Computed values

LAK on r²SCAN geometries gives ZnO (P63mc) at a doping level of 1.2×10²¹ cm⁻³ (2.78% substitution of O by F) (without spin-orbit coupling, periodic arrangement of neutral dopant atoms, undoped bulk r2SCAN cell dimensions) (remark: the same calculation in HSE06 missed its lab check) a calculated energy gap change due to doping, between the band edges of host character of -0.060 eV. r²SCAN predicts that heavily boron-doped Si₃Ge (P-4m2) with 4.17% silicon-site substitution (1.5×10²¹ cm⁻³) (ordered alloy, periodic array of neutral dopants, site beside 4 Si, at the undoped r2SCAN lattice, site symmetry -42m, no spin-orbit coupling) (remark: the same calculation in HSE06 missed its lab check; another form is close in energy, and other methods may prefer it) has a calculated energy gap change due to doping, between the band edges of host character of -0.097 eV. TASK on r²SCAN geometries predicts that β-phase Ga₂O₃ (C2/m) doped on O sites to H/(H + O) = 1.67 at.% (9.5×10²⁰ H atoms/cm³) (neutral dopant in a periodic supercell, site coordinated by 3 Ga (1 tetrahedral), undoped r2SCAN lattice parameters, C_s site symmetry, without SOC) (remark: the same calculation in HSE06 missed its lab check; another form is close in energy, and other methods may prefer it) has a calculated energy gap change due to doping, between the band edges of host character of 0.082 eV. TASK on r²SCAN geometries predicts that β-phase Ga₂O₃ (C2/m) doped on Ga sites to Zr/(Zr + Ga) = 2.5 at.% (9.5×10²⁰ Zr atoms/cm³) (neutral dopant in a periodic supercell, site coordinated by 6 O, undoped r2SCAN lattice parameters, without SOC) (remark: the same calculation in HSE06 missed its lab check) has a calculated energy gap change due to doping, between the band edges of host character of 0.056 eV.